| crystal | space group | case | method | remark | density of states within about 0.2 eV of the Fermi level [states/eV per atom] |
|---|---|---|---|---|---|
| monoclinic technetium trichloride | C2/m | atomically thin sheet, 3-layer slab | TASK | - | 0.826 |
| monoclinic CaLa2Ni4Ga2 (010) | C2/m | 6.2 Å thick | PBEsol | - | 0.821 |
| VRu | - | (110) film, about 13 Å thick, with Cu for the outermost Ru | r2SCAN | doubtful | 0.935 |
| tetragonal Pd2ZnIn2 (100) | P4/mbm | 6.9 Å thick | r2SCAN | doubtful | 0.440 |
| tetragonal CaPd2GaGe | P4/nmm | - | mBEEF | - | 0.512 |
| orthorhombic HfZrBi (010) | Pnma | 7.8 Å thick | HISS+SOC | - | 0.755 |
| MoReS3Te | Pmn21 | sheet, 1 layer | r²SCAN+D3(BJ)-ATM | doubtful: the differences between the cells may be largely numerical noise or rounding | 0.635 |
| orthorhombic CaIr2B2 (010) | Fddd | 6.9 Å thick | vdW-DF-cx | - | 0.390 |
| orthorhombic Mg2Y2Cu (100) | Ibam | 12.7 Å thick | r²SCAN+D3(BJ)+SOC | - | 0.879 |
| monoclinic Mo3VSe7Te | Cm | atomically thin sheet, layer count 1 | LDA | - | 0.530 |
| BaInP | - | thin film exposing the (100) face, film thickness ~8 Å, plane indexed on the ordered lattice, Ca replacing the outermost Ba atoms | HSEsol | - | 0.208 |
| orthorhombic La3Ir (100) | Pnma | 3.7 Å thick | PBEsol | - | 1.603 |